DFT results

Task: estimate the PBEsol ΔSCF on r2SCAN geometries result for a Hf atom (bonded to 1 H at 2.01 Å and 5 O at 2.04 to 2.37 Å; bonded to the added H; 2.9 Å into the monoclinic HfO2(001) from the electrode's outer plane) at H on O's site (1.6 Å into the monoclinic HfO2(001) from the electrode's outer plane) in a stack of m-phase HfO₂(001) contacted on both sides by Ti₃AlC(001) (remark: atoms' shifts narrowly missed their lab check; one small model of the interface; the stack's own moments are left out; a final state screened by an electron from the metal, up to 1 eV under the poorly screened one; the oxide's binding energies are probably too high).
Answer: Hf 4f chemical shift with respect to HfF₄ vapour (solid's binding energy from the Fermi level, vapour's from the vacuum level) -8.91 eV

Q: What does LAK ΔSCF on r2SCAN geometries give for a Hf atom (bonded to 6 O at 2.00 to 2.36 Å and 1 N at 2.64 Å; 2.5 Å from the defect's centre; 2.8 Å into the monoclinic HfO2(010) from the electrode's outer plane) at an O vacancy (4.4 Å into the monoclinic HfO2(010) from the electrode's outer plane) in a stack of TiN(001)/m-HfO₂(010)/TiN(001) stack (remark: atoms' shifts narrowly missed their lab check; one small model of the interface; the stack has a lower, rebuilt form; a final state screened by an electron from the metal, up to 1 eV under the poorly screened one; the oxide's binding energies are probably too high)?
A: The Hf 4f chemical shift with respect to HfF₄ vapour (solid's binding energy from the Fermi level, vapour's from the vacuum level) is -8.33 eV.